Calculated properties

Ru thermal ALD on the Ru(10-11) surface with sequential Ru(chd)(CO)3, O2 and H2 pulses (doses: 10 Pa for 2 s then 100 Pa for 10 s then 100 Pa for 10 s, with 5 s purges, chd: 1,3-cyclohexadiene) was studied in a mean-field microkinetic model on rev-vdW-DF2 (worse than guessing on published processes) (remark: this model missed its lab check; the precursor already loosens a ligand as it lands; the model has no sink for the precursor's carbon, so any that stays limits growth; saturation is unsure, as dense layers rebuild the surface; by-products leave only because the model's crowding weakens their binding; unlimited, CVD-like growth from an endless supply of gas), where its net Ru atom uptake per ALD cycle at 100 °C equals 5.3 atoms/nm² and its net Ru atom uptake per ALD cycle at 200 °C equals 1700 atoms/nm².